SevenNet-l3i5 (machine-learned potential) predicts that La<sub>2</sub>MgO<sub>2</sub> [No. 139] has a formation energy per atom of -2.26 eV atom⁻¹.

MACE-MPA-0+D3(BJ) (machine-learned potential) gives SrH<sub>2</sub>PbO<sub>2</sub>Cl<sub>2</sub> [No. 8] a formation energy per atom of -1.86 eV atom⁻¹.

DFT-PBEsol predicts that CdY<sub>4</sub>Se<sub>7</sub> [No. 8] has a formation energy per atom of -1.65 eV atom⁻¹.

DFT-r2SCAN gives Ba<sub>4</sub>SiGeO<sub>8</sub> [No. 31] a formation energy per atom of -2.99 eV atom⁻¹.

DFT-HSE06 predicts that HfNb<sub>3</sub>C<sub>4</sub> [No. 221] has a formation energy per atom of -0.77 eV atom⁻¹.

DFT-HSE06 gives Li<sub>2</sub>HfO<sub>3</sub> [No. 12] a formation energy per atom of -2.93 eV atom⁻¹. As measured, Li2HfO3 (monoclinic, C2/c) has a formation enthalpy of -1774 kJ/mol (298 K).

DFT-PBEsol gives AlInWO6 [P312] a formation energy per atom of -2.20 eV atom⁻¹.

DFT-r2SCAN predicts that ZrAuCuIn [No. 216] has a formation energy per atom of -0.38 eV atom⁻¹.

AM05 predicts that InAl<sub>4</sub>Sb<sub>5</sub> [No. 8] has a formation energy per atom of -0.08 eV atom⁻¹.

vdW-DF3-opt1 gives Ti<sub>2</sub>NbGe<sub>3</sub> [No. 187] (remark: doubtful: it includes the strain energy of another functional's geometry) a formation energy per atom of -0.40 eV atom⁻¹.

DFT-r2SCAN gives CaPtGeH [P4/nmm] a formation energy per atom of -0.72 eV atom⁻¹.

MS0 predicts that InB<sub>3</sub>N<sub>2</sub>Sb<sub>2</sub> [No. 115] has a formation energy per atom of 0.61 eV atom⁻¹.

DFT-r2SCAN gives CuAlCl<sub>4</sub> [No. 82] a formation energy per atom of -1.39 eV atom⁻¹.

DFT (LDA) gives Li3H3I2ClBr3 [Cm] a formation energy per atom of -1.28 eV atom⁻¹.

optB86b-vdW predicts that HfTa<sub>2</sub>Zr<sub>3</sub>N<sub>6</sub> [No. 187] has a formation energy per atom of -1.70 eV atom⁻¹.

AM05 predicts that LaPtGa<sub>3</sub> [No. 107] has a formation energy per atom of -0.85 eV atom⁻¹.

DFT-PBEsol predicts that Ti<sub>2</sub>PdN [No. 194] has a formation energy per atom of -1.26 eV atom⁻¹.

PET-OMAD-S (machine-learned potential) gives Ti<sub>4</sub>AlSnC<sub>2</sub> [No. 187] a formation energy per atom of -0.79 eV atom⁻¹.

DFT (LDA) gives GaBNAs [No. 187] (remark: doubtful: it includes the strain energy of another functional's geometry) a formation energy per atom of 0.06 eV atom⁻¹.

PET-MAD-S 1.6 (machine-learned potential) gives LaAuAs [P63/mmc] a formation energy per atom of -1.12 eV atom⁻¹.

DFT-HSE06 gives LaY<sub>3</sub>O<sub>8</sub> [No. 8] a formation energy per atom of -2.99 eV atom⁻¹.

DFT-HSE06 gives Fe6ZnGe [P4/mmm] (remark: doubtful: it relaxed to a cell whose proportions differ from the given one's by over 8%) a formation energy per atom of -0.05 eV atom⁻¹.

r2SCAN+rVV10 gives Ga5Al3P8 [R3m] (remark: doubtful: it includes the strain energy of another functional's geometry) a formation energy per atom of -0.59 eV atom⁻¹.

DFT-PBEsol predicts that CaPdP [No. 194] has a formation energy per atom of -1.05 eV atom⁻¹.